[r²SCAN] amorphous InGaZnO4 of low density (5.24 g/cm³), O atom (bonded to 2 In and 2 Zn at 1.95 to 2.24 Å), defect-free, quenched sample 6 (remark: such values missed their lab check; a learned potential made the glass): electric quadrupole coupling constant C_Q of the O-17 nucleus = 1.74 MHz, electric field gradient asymmetry parameter = 0.33